First-principles data

Compound & Space group & Functional & Volume-normalised absorption cross-section of a small spherical particle in water over 400–700 nm [μm²/μm³] & Volume-normalised absorption cross-section of a small spherical particle in water over 700–1350 nm [μm²/μm³] \\
\hline
hexagonal Y3Mg3CuAgAu & P-6, #174 & r²SCAN & 25 & 5.3 \\
orthorhombic tantalum phosphide (TaP3) & Imm2, #44 & r²SCAN & 6.0 & 3.7 \\